DFT results

r2SCAN predicts that Al4GaN5 (Immm) has a mean atomic volume of 8 A^3/atom.
PBEsol predicts that Lu₂NS (P6₃/mmc) has a mean atomic volume of 16 A^3/atom.
r2SCAN gives O₉SnSr₃Ti₂ (P3̄m1) (-3.6% axial strain in the [112̄0] direction) a mean atomic volume of 12 A^3/atom.
LAK predicts that SrHfIr2Al (I-4m2) has a mean atomic volume of 21 A^3/atom.
BEEF-vdW gives Al₃AsGaP₃ (Pmm2) a mean atomic volume of 22 A^3/atom.
LDA predicts that IrSnTe₄ (C2/m) (+3% axial strain in the [001] direction) has a mean atomic volume of 27 A^3/atom.
r2SCAN predicts that Ga₂GeMgN₄ (Pm) has a mean atomic volume of 12 A^3/atom.
LDA predicts that CdMg₂O₃ (P3̄m1) has a mean atomic volume of 10 A^3/atom.
PBEsol gives Mo2AlC (R-3m) a mean atomic volume of 13 A^3/atom.
EAM (force field) gives AuTa₄ (Fmmm) ((010) biaxial strain, ε = -1%) (remark: doubtful: it relaxed to a cell whose proportions differ from the given one's by over 8%) a mean atomic volume of 18 A^3/atom.
PET-OMAD-S (machine-learned potential) gives CdRu₂Sc₃ (P4/mmm) a mean atomic volume of 18 A^3/atom.
WC predicts that CNb₂Zn (P6₃/mmc) ((101̄0) biaxial strain, ε = -1%) has a mean atomic volume of 14 A^3/atom.